formula, system, theory, remark, result
SiH3 on Si-terminated NiSi2(111) with 1.7 preadsorbed PF3 per nm², 1.15 nm² cell, rev-vdW-DF2, an adsorbed state may be short-lived, net Bader charge of the adsorbate 0.06 e; change in work function due to adsorption 0.07 eV; ω_max of the adsorbate (harmonic) 2130 cm⁻¹
HCl adsorbed on Si-terminated NbSi2(10-12) precovered with 13.7 O per nm², 1.53 nm² cell, rev-vdW-DF2, "the surface itself rearranges; the layer rearranges into a lower form than its reference; an adsorbed state may be short-lived; only a state on top of the layer, and a chemisorbed one may have been missed; may include a further rebuilding of the surface", net Bader charge of the adsorbate -0.01 e; change in work function due to adsorption 0.19 eV; ω_max of the adsorbate (harmonic) 2712 cm⁻¹
RhF6 on Rh(111) with 6.0 preadsorbed NH per nm², 1.01 nm² cell, rev-vdW-DF2, "the layer rearranges into a higher form than its reference, and a lower one may exist", net Bader charge of the adsorbate -1.59 e; change in work function due to adsorption 3.02 eV; ω_max of the adsorbate (harmonic) 600 cm⁻¹
CH3N(CH3)CH2CHN(CH3)CH3 on the Al-terminated (100) surface of NiAl, -, rev-vdW-DF2, -, net Bader charge of the adsorbate -1.07 e; change in work function due to adsorption of one adsorbate per 1.0 nm² -1.55 eV; ω_max of the adsorbate (harmonic) 3020 cm⁻¹
Si2H6 adsorbed on Si-terminated MnP-type RhSi(011) (axes b < a < c) precovered with 4.4 CH2CHCH2 per nm², 1.58 nm² cell, rev-vdW-DF2, an adsorbed state may be short-lived, net Bader charge of the adsorbate 0.00 e; change in work function due to adsorption 0.02 eV; ω_max of the adsorbate (harmonic) 2180 cm⁻¹